Calculated properties

Calculations on trigonal Hf3 S1 Se4 Te1 (space group P3m1) with vdW-DF2 yield a density of electronic states g(E) within roughly 0.2 eV on either side of the Fermi level of 0.182 states/eV per atom.
Calculations on tetragonal N3 Ta4 (space group I4/mmm) (+1.6% strain applied along the [001] axis) with r2SCAN+SOC yield a density of electronic states g(E) within roughly 0.2 eV on either side of the Fermi level of 0.265 states/eV per atom, an elastic strain energy of 4.926 meV/atom and a tension-positive uniaxial stress of 8.066 GPa.
With optB88-vdW+U, we obtain for rhombohedral I4 Mg1 V1 (space group R-3m) (+1.2% strain applied along the [11-20] axis) a calculated electronic band gap of 2.87 eV.
With r²SCAN, we obtain for monoclinic Bi1 Mg4 N6 Nb1 (space group Cm) (remark: doubtful) a mh* (harmonic average over directions) of 2.327 m_e.